Simulation summary

According to DFT (r2SCAN), SrMgPtZn2 (space group Imm2) has an ε″ (interband, 0.5 eV) of 74, an ε″ (interband, 0.75 eV) of 80, an ε″ (interband, 1 eV) of 46, an ε″ (interband, 1.25 eV) of 27, an ε″ (interband, 1.5 eV) of 18 and an ε″ (interband, 2 eV) of 11.
At the DFT (r2SCAN) level, NbCuZnGa (space group Pmmm) shows an ε″ (interband, 3 eV) of 15 and an ε″ (interband, 5 eV) of 12.